Simulation summary

A Cl atom (bonded to Si of the surface) of reacted MoO2Cl2 (split into ClMoO2 (on Si) and Cl (on Si)) on (2×2) adatom and rest-atom reconstruction of bare Si(111) (adsorbed at a surface density of 0.65 × 10¹⁴ per cm²) was studied in r2SCAN on r2SCAN+rVV10 geometries (remark: the real surface's full reconstruction is left out; other products may be lower), where its Bader charge on Cl in the ground state equals -0.76 e. Within r2SCAN on r2SCAN+rVV10 geometries, a surface Cl atom (bonded to Al of the adsorbate; 2.2 Å above the adsorbate-free surface's top heavy atom) beside reacted AlEt3 (split into C4H10AlCl (with Cl from the slab, with no bond to the surface) and C2H5 (on Si)) on Si0.5Ge0.5(100)-(2×1), with one Cl on each dimer atom (coverage 0.82 per nm²) (remark: one random arrangement of the alloy; other products may be lower) is found to have a Bader charge on Cl in the ground state of -0.82 e and a q_Bader(Cl) with the core hole (hole charge included) of 0.00 e. Within r2SCAN on r2SCAN+rVV10 geometries, a Cl atom (in Cl5Si2; bonded to Si; one of 4 alike) of reacted Si2Cl6 (split into Cl5Si2 (on Al) and Cl (on Al)) on clean Al(111) surface (adsorbed at a surface density of 0.91 × 10¹⁴ per cm²) (remark: other products may be lower; a charge-transfer final state, so the main line may lie higher) is found to have a q_Bader(Cl) with the core hole (hole charge included) of -0.05 e and an adsorbate Bader electron gain in the core-hole state (overstates charge transfer) of 0.59. A Cl atom (bonded to Ta, and to Hf of the surface; Cl-Ta 2.41 Å, Cl-surface Hf 2.79 Å) of intact adsorbed TaCl5 on bare monoclinic-phase HfO₂ (001) substrate (adsorbed at a surface density of 0.95 × 10¹⁴ per cm²) was studied in r2SCAN on r2SCAN+rVV10 geometries (remark: the surface is metastable, as it has a lower form; at best metastable, as a reacted form is lower), where its Bader charge on Cl in the ground state equals -0.59 e, its q_Bader(Cl) with the core hole (hole charge included) equals 0.04 e and its adsorbate Bader electron gain in the core-hole state (overstates charge transfer) equals 0.20.